* hexagonal InSc4GeC2 (P-6m2, hexagonal): DFT (r2SCAN) field gradient Vzz (In) -31.6 ×10²¹ V/m², field gradient's asymmetry (In) 0.00, quadrupole coupling size (In) 591 MHz, highest NQR line (In) 98.4 MHz, field gradient Vzz (Ge) -27.0 ×10²¹ V/m², field gradient's asymmetry (Ge) 0.00
* monoclinic Ga3Zn2Ba3 (C2/m, monoclinic): DFT (r2SCAN) field gradient Vzz (Zn) 7.29 ×10²¹ V/m², field gradient's asymmetry (Zn) 0.47, quadrupole coupling size (Zn) 21.5 MHz, highest NQR line (Zn) 6.20 MHz
* monoclinic PtSbP (P21/c, monoclinic): DFT (r2SCAN) field gradient Vzz (Sb) 10.6 ×10²¹ V/m², field gradient's asymmetry (Sb) 0.86, quadrupole coupling size (Sb) 139 MHz, highest NQR line (Sb) 37.7 MHz, field gradient Vzz (P) 2.85 ×10²¹ V/m², field gradient's asymmetry (P) 0.40
* orthorhombic Zn5AgY2 (Cmcm, orthorhombic): DFT (r2SCAN) field gradient Vzz (Ag) 9.63 ×10²¹ V/m², field gradient's asymmetry (Ag) 0.26
* Bi3O4F (R-3m): DFT (r2SCAN) field gradient Vzz (F) 1.52 ×10²¹ V/m², field gradient's asymmetry (F) 0.00
* orthorhombic GaPd2 (Pnma, orthorhombic): DFT (r2SCAN) field gradient Vzz (Ga) 5.09 ×10²¹ V/m², field gradient's asymmetry (Ga) 0.09, quadrupole coupling size (Ga) 21.0 MHz, highest NQR line (Ga) 10.5 MHz
* monoclinic Cu2Cs2F7 (C2/m, monoclinic): DFT (r2SCAN) field gradient Vzz (Cs) -5.43 ×10²¹ V/m², field gradient's asymmetry (Cs) 0.44, quadrupole coupling size (Cs) 0.450 MHz, highest NQR line (Cs) 0.095 MHz, field gradient Vzz (Cu) -18.6 ×10²¹ V/m², field gradient's asymmetry (Cu) 0.34
* tetragonal Ni9CrSb2 (P4/mmm, tetragonal): DFT (r2SCAN) field gradient Vzz (Cr) 1.08 ×10²¹ V/m², field gradient's asymmetry (Cr) 0.00, quadrupole coupling size (Cr) 3.91 MHz, highest NQR line (Cr) 1.95 MHz, field gradient Vzz (Sb) 1.28 ×10²¹ V/m², field gradient's asymmetry (Sb) 0.00